Computed values

Calculations on GaO in Imm2, No. 44 (uniaxial [010] strain of -0.5%) with r2SCAN yield a wavenumber of the lowest-lying optical phonon at the Brillouin zone centre (negative if imaginary) of 146.6 cm^-1, a mean electronic dielectric constant ε$_{∞}$ of 4.099 and an isotropically averaged refractive index n(λ → ∞) of 2.025. Calculations on BeZn4Se4Te in Imm2 with r2SCAN yield a wavenumber of the lowest-lying optical phonon at the Brillouin zone centre (negative if imaginary) of 48.88 cm^-1, a mean electronic dielectric constant ε$_{∞}$ of 6.566 and an isotropically averaged refractive index n(λ → ∞) of 2.562. Calculations on RhIr$_{2}$ in I4/mmm, No. 139 with PBEsol yield a V/N of 13.9 Å^3/atom. With GFN1-xTB (tight binding), we obtain for B20 CoSi in P213 (-2.4% uniaxial strain along [110]) a V/N of 11.4 Å^3/atom.